Calculated properties

RhSn2 in Cmce, +2% strain along [100], no Poisson relaxation / HSE12 / total energy per atom referenced to zero strain 4.430 meV/atom / uniaxial stress (+ tensile, − compressive) 3.689 GPa
SnSb2Te4 in R-3m, -0.75% uniaxial strain along [1-100] / r2SCAN+rVV10 / total energy per atom referenced to zero strain 0.329 meV/atom / uniaxial stress (+ tensile, − compressive) -0.423 GPa
Na2VS2F in C2/m, [010], [100] shear strain component = +1.12% / HSE06 hybrid DFT / total energy per atom referenced to zero strain 0.248 meV/atom / shearing stress 0.431 GPa
GeSi5 in P2/c, +3% equibiaxial strain in (001) / DFT-LDA / total energy per atom referenced to zero strain 17.51 meV/atom / mean in-plane stress σ_∥ (positive = tensile) 4.430 GPa
Sr3Ga2As4 in C2/c, +1.6% biaxial strain in (100), no Poisson relaxation / PET-OMAD-S+D3(BJ) (machine-learned potential) / total energy per atom referenced to zero strain 4.626 meV/atom / mean in-plane stress σ_∥ (positive = tensile) 1.775 GPa
TiSn3S8 in R-3m, +1% equibiaxial strain in (11-20) / r2SCAN meta-GGA / total energy per atom referenced to zero strain 1.247 meV/atom / mean in-plane stress σ_∥ (positive = tensile) 0.981 GPa
LiH2I in P21/m, -0.75% biaxial strain in the (001) plane / rev-vdW-DF2 / total energy per atom referenced to zero strain 0.244 meV/atom / mean in-plane stress σ_∥ (positive = tensile) -0.260 GPa
CaH2 in Fm-3m, +1% equibiaxial strain in (001) / BLYP+D3 / total energy per atom referenced to zero strain 0.776 meV/atom / mean in-plane stress σ_∥ (positive = tensile) 0.939 GPa
In3AlNAs3 in P3m1, +1.2% equibiaxial strain in (0001) / vdW-DF / total energy per atom referenced to zero strain 2.567 meV/atom / mean in-plane stress σ_∥ (positive = tensile) 1.278 GPa
Ca8Co in Fm-3m, [110] axis strained uniaxially by +0.75% / HSE06 hybrid DFT / total energy per atom referenced to zero strain 0.222 meV/atom / uniaxial stress (+ tensile, − compressive) 0.221 GPa
CoPtCu5 in R3m, +1.2% equibiaxial strain in (0001) / EAM (force field) / total energy per atom referenced to zero strain 2.722 meV/atom / mean in-plane stress σ_∥ (positive = tensile) 2.880 GPa
Cd4ZnHgSe5Te in Cm, -1.5% uniaxial strain along [001] / Stillinger-Weber (force field) / total energy per atom referenced to zero strain 1.333 meV/atom / uniaxial stress (+ tensile, − compressive) -1.024 GPa